According to r2SCAN, NiPt₄ (C2/m) has a density of states within about 0.4 eV of the Fermi level of 0.968 states/eV per atom, a spin polarisation near the Fermi level of -4.99 % and a largest spin moment on one atom of 1.081 μB.
According to LDA, the point defect Mg_Ca in RhCaGe₃ (I4mm) (site fraction 1/5) has a density of states within about 0.4 eV of the Fermi level of 0.379 states/eV per atom.
According to AM05, the point defect Zn_Cu in η-carbide-type Cu₂Ti₄O (site fraction 1/8) has a density of states within about 0.4 eV of the Fermi level of 0.944 states/eV per atom, a net spin moment of the cell of 0.093 μB and a largest spin moment on one atom of 0.007 μB.
At the PBEsol level, a (110) film of WTiO4 (about 7 Å thick ({100} on the underlying tetragonal axes), with Se for the outermost O) shows a mean distance to the nearest neighbour of 2.003 Å, a height between the outermost atoms of 8.386 Å and a distance from a replaced site to the nearest atom of the rest of the film of 2.379 Å.
At the PBEsol level, a (100) slab of NiZr₄S₈ (C2/m) (12.5 Å thick layer) shows a density of states within about 0.2 eV of the Fermi level of 0.328 states/eV per atom, a spin polarisation near the Fermi level of -28.51 % and a largest spin moment on one atom of 0.597 μB.
At the r2SCAN level, the point defect V_Co (q = 0) in Hf₃Co₂Si₄ (C2/m) (27-atom simulation cell) shows a density of states within about 0.4 eV of the Fermi level of 0.489 states/eV per atom.
At the LDA level, Al₂Ni (C2/m) shows a volume of 12.7 Å³/atom.
At the HSE06+SOC level, an atomically thin sheet of MoTe₂ shows an ionization energy of 5.10 eV.
According to N12, a neutral As-on-B antisite in Ta3B2As (P63/mmc) (36-atom cell, from the pure elements) (remark: doubtful: it includes the strain energy of another functional's geometry) has a formation energy of 1.94 eV.
At the r2SCAN level, P substituting for Ge (site 1 of 3) in Ge3Si (P21/m) (1 in 48) shows a lattice constant a of 6.503 Å, a lattice constant b of 3.970 Å, a lattice constant c of 6.815 Å, a mean distance from the doped site to its 4 nearest neighbours of 2.394 Å and a change in volume per atom of -0.191 %.
At the MS-B86bl level, a sheet of Pd2S3 (Pmmn) (1 layer) shows an ionization energy of 4.83 eV.
According to PBEsol, a (101̄1) slab of Al₂Cu₃Pd₄ (P3̄m1) (9.9 Å thick layer) (remark: doubtful) has a density of states within about 0.2 eV of the Fermi level of 0.425 states/eV per atom.
According to vdW-DF-C09, AuZn5 (P-62m) (remark: doubtful: it includes the strain energy of another functional's geometry) has a formation energy of -0.13 eV/atom.
According to r2SCAN, the point defect Y_Zr (11-fold site) in SnZr₄ (Imma) (12.5% Y doping) has a lattice constant a of 4.984 Å, a lattice constant b of 6.189 Å, a lattice constant c of 14.89 Å, a mean distance from the doped site to its 11 nearest neighbours of 3.192 Å and a change in volume per atom of 2.929 %.
According to SevenNet-l3i5 (machine-learned potential), ZnCu₂O₄ (Fd3̄m) has a volume of 10.6 Å³/atom.
According to LDA, the point defect P_C (site 2 of 8) in NbTa₄Hf₃C₈ (Cm) (site fraction 1/24) has a density of states within about 0.4 eV of the Fermi level of 0.291 states/eV per atom.